Computed values

r²SCAN predicts that Fe1 Mn2 Pd5 in I4/mmm has an unscreened Drude plasma frequency ħω_p of 3.62 eV, a minimum unscreened ħω_p over polarizations of 3.40 eV, a −Re(ε)/Im(ε) at a wavelength of 633 nm of 0.03, a percentage of solar radiation absorbed by an opaque slab of 38 %, a visible light transmittance of a 10 nm film of 16 % and a width of the hyperbolic region of 0.00 eV.

r²SCAN predicts that Ag7 Al1 Au3 in P3m1 has an unscreened Drude plasma frequency ħω_p of 5.71 eV, a minimum unscreened ħω_p over polarizations of 5.60 eV, a −Re(ε)/Im(ε) at a wavelength of 633 nm of 2.4, a percentage of solar radiation absorbed by an opaque slab of 20 %, a visible light transmittance of a 10 nm film of 44 % and a width of the hyperbolic region of 0.00 eV.

r²SCAN predicts that Mg4 Pd2 Pt1 in R-3m has an unscreened Drude plasma frequency ħω_p of 5.87 eV, a minimum unscreened ħω_p over polarizations of 5.80 eV, an energy of the lowest plasmon mode of 14.00 eV, a −Re(ε)/Im(ε) at a wavelength of 633 nm of 1.0, a percentage of solar radiation absorbed by an opaque slab of 27 % and a visible light transmittance of a 10 nm film of 35 %.

r²SCAN+U predicts that Ag1 Cu3 F12 Li4 in Im-3 has an unscreened Drude plasma frequency ħω_p of 0.99 eV, an energy of the lowest plasmon mode of 0.69 eV, a photon-energy span of the clear window above the plasmon of 0.67 eV, a percentage of solar radiation absorbed by an opaque slab of 92 %, a visible light transmittance of a 10 nm film of 92 % and a ⟨ε_2^inter⟩ (800–2500 nm) of 0.40.